rev-vdW-DF2//r²SCAN+rVV10 predicts that the reaction [C2H3O2]* + WF6 → F* + [C2H3O2]WF5* at a full inhibitor layer of acetic acid (bound by AcOH → C2H3O2* + ½ H2; 5.6 per nm²) on bare TiN(100) (1.78 nm² cell) (remark: not checked against measurements; an unconfirmed saddle; its electronic state is in doubt; the adsorbed precursor is ionized, so this holds only at about one per cell) has an Ea from the adsorbed state of 0.94 eV.
r²SCAN+rVV10 predicts that the reaction O-H* + Ru(PhEt)(Et-chd) → O-Ru(PhEt)(Et-chd·H)* (Ru(PhEt)(Et-chd) = (1-ethyl-1,4-cyclohexadiene)(ethylbenzene)ruthenium) on amorphous SiO2 film surface with an areal OH density of 4.1/nm² (1.45 nm² cell) (remark: this method missed its lab check on barriers; a higher saddle may lie on the way; a lower path may exist; an approximate top, which may be no true saddle; one patch of a glass that a learned potential made; the adsorbed and transition states count from slightly different forms of the surface; the slab has a lower form) has an Ea from the adsorbed state of 0.47 eV.
r²SCAN+rVV10 gives the etch step (*Si)2GeF2 + HF(g) → (*Si)GeF3 + *SiH (HF breaking the Ge-Si back bond; once the site has reacted with 1 F2; Ge in place of the reacting Si atom) on (2×1)-reconstructed Si(100) carrying one F on every dimer atom (1.18 nm² cell) (remark: this method missed its lab check on barriers) an intrinsic activation energy (relative to the adsorbed reactant) of 1.73 eV, a transition-state energy relative to the separated reactants of 1.34 eV, an activation barrier in the reverse direction of 1.65 eV and a largest cumulative energy rise between any state and a later one on the reaction pathway of 1.73 eV.
RPBE//r²SCAN+rVV10 predicts that the reaction SiH4(g) → SiH3* + H* (dissociative adsorption) at the two atoms of one dimer (bare Ge and bare Ge) on clean Si(001)-2×1 (2.36 nm² cell) (remark: r2SCAN+rVV10 missed its lab check on barriers) has an activation barrier from the adsorbed state of 0.51 eV, a transition-state energy relative to the separated reactants of 0.69 eV, a ΔE‡_rev of 1.63 eV and a max(Ej − Ei) over all states i and later states j of the reaction path of 0.69 eV.
optB88-vdW//r²SCAN+rVV10 gives the reaction N-H* + IiPr → N* and (IiPr·H)* (IiPr = 1,3-diisopropylimidazol-2-ylidene) on amorphous Si3N4 with 4.3 NH2 and 4.3 NH per nm² (2.33 nm² cell) (remark: r2SCAN+rVV10 missed its lab check on barriers; its edge-sharing tetrahedra may be unusually reactive; one patch of a glass that a learned potential made; the slab has a lower form) an Ea from the adsorbed state of 0.48 eV and a transition-state energy relative to the separated reactants of -0.80 eV.
ωB97M-V//r²SCAN+rVV10 predicts that the reaction O-H* + O-HfCl3* → (O)2HfCl2* + HCl (later ligand exchange; following O-H* + HfCl4 → O-HfCl3* + HCl; the grafted Hf is bonded to two O and one OH of the surface) on hydroxylated monoclinic HfO2(-111), with 2.3 terminal OH and 2.3 bridging OH per nm² (1.31 nm² cell) (remark: r2SCAN+rVV10 missed its lab check on barriers) has a reaction barrier of 1.66 eV, a barrier for the back reaction of the adsorbed products of 0.03 eV and an effective energy barrier including the desorption step (largest climb from any state to any later state) of 2.19 eV.
ωB97M-V//r²SCAN+rVV10 gives the reaction C3H9Si* + H2O → C3H10OSi + H* at a full inhibitor layer of (dimethylamino)trimethylsilane (bound by SiMe3(NMe2) + H* → SiC3H9* + C2H7N; 2.7 per nm²) on amorphous Al2O3 with 7.2 OH per nm² (1.11 nm² cell) (remark: r2SCAN+rVV10 missed its lab check on layers' densities and losses; a higher saddle may lie on the way; a lower path may exist; one patch of a glass that a learned potential made; the slab has a lower form) an Ea from the adsorbed state of 1.93 eV and a transition-state energy relative to the separated reactants of 1.04 eV.